First-principles data

Crystal & Space group & Method & Remark & Calculated band gap [eV] & expt. \\
\hline
Al1 Ga1 N2 & Pmc2_1 & G0W0 with spin-orbit coupling & - & 4.86 & - \\
Ba12 Ga3 O5 & Ia-3d & HSE06+D3 & - & 0.00 & - \\
Cd1 F4 Sr1 & I4_1/a & DFT-HSE06 & - & 6.44 & - \\
LiScW2O8 (lithium scandium tungstate) & C2/c & DFT-HSE06 & - & 4.92 & - \\
AgBiTe2 (silver bismuth telluride) & R-3m & DFT-r2SCAN & without spin-orbit coupling & 0.12 & AgBiTe2 (rocksalt (B1), Fm-3m): band gap 0.3 eV \\
Al2 In1 P3 & Cc & G0W0 with spin-orbit coupling & - & 2.57 & - \\
P3 Tc1 & Pnma & DFT-HSE06 & - & 0.94 & - \\
Ba2CuO3 & Immm & DFT-HSE06 & - & 2.50 & - \\
NaZn4P3 & R-3m & DFT-HSE06 & - & 1.17 & - \\
Na3BS3 (sodium orthothioborate) & C2/c & r2SCAN+rVV10 & - & 2.92 & - \\
In1 Pr1 Pt1 & P-62m & DFT-r2SCAN & 4f levels left out & 0.00 & - \\
Au1 Cl1 S1 & P2_1/c & HSE06+D3 & - & 2.23 & - \\